Calculated properties

[ωB97X-D3(BJ)] transition structure for formation of WO(CH3)2Cl2 and Al(CH3)2Cl via gas-phase ligand exchange of WO(CH3)Cl3 with Al(CH3)3, singlet PES, step 2/2: Al–Cl distance (bond formed in the reaction) = 2.17 angstrom, Al-Cl MBO (bond formed on reaction) = 0.90
[ωB97X-D3(BJ)] the reactant complex of the gas-phase ligand exchange VCl4 + AlH(CH3)2 → VHCl3 + Al(CH3)2Cl, doublet: Al–Cl distance (bond formed in the reaction) = 2.62 angstrom, Al-Cl MBO (bond formed on reaction) = 0.24
[ωB97X-V] product complex for the gas-phase ligand-exchange reaction WO(CH3)3Cl + Al(CH3)3 → WO(CH3)4 + Al(CH3)2Cl, calculated as a singlet: Al–Cl distance (bond formed in the reaction) = 2.29 angstrom, Al-Cl MBO (bond formed on reaction) = 0.65
[ωB97X-V] transition structure for formation of Mo(C2H5)Cl3 and Al(C2H5)2Cl via gas-phase ligand exchange of MoCl4 with Al(C2H5)3, elementary step 2/2, S = 1 spin surface: Al–Cl distance (bond formed in the reaction) = 2.23 angstrom, Al-Cl MBO (bond formed on reaction) = 0.73